First-principles data

Calculations on Cs2PdF6 (space group Fm-3m) with r2SCAN yield a magnetic moment per atom of 0.00 μB per atom.
Calculations on UTa2B6 (space group P6/mmm) with r2SCAN yield a magnetic moment per atom of 0.13 μB per atom.
With r2SCAN, we obtain for GaMgRh (space group P4/nmm, No. 129) a magnetic moment per atom of 0.00 μB per atom.
With r2SCAN+rVV10, we obtain for CrGa3Te5 (space group P3m1, No. 156) (remark: the magnetic order is undecided) a magnetic moment per atom of 0.33 μB per atom.
Calculations on BaAlSiN3 (space group Cc) with r2SCAN yield a magnetic moment per atom of 0.00 μB per atom.
Calculations on Cs4Fe2O3Se2 (space group P-3m1, No. 164) with r2SCAN+rVV10 yield a magnetic moment per atom of 0.00 μB per atom.
Calculations on Sr2Ca5Ir3N10 (space group P4mm) with r2SCAN yield a magnetic moment per atom of 0.05 μB per atom.
With r2SCAN+U, we obtain for TlMoF4 (space group P4/mmm) a magnetic moment per atom of 0.00 μB per atom.
Calculations on CuTi2Zn (space group Fm-3m, No. 225) with r2SCAN yield a magnetic moment per atom of 0.40 μB per atom.
Calculations on chalcopyrite zinc silicon arsenide with r2SCANh yield a magnetic moment per atom of 0.00 μB per atom.
Calculations on Nb5PtRh2 (space group Pmm2, No. 25) with PBE yield a magnetic moment per atom of 0.00 μB per atom.
Calculations on K2Te2Zn (space group I4/mmm, No. 139) with r2SCAN yield a magnetic moment per atom of 0.00 μB per atom.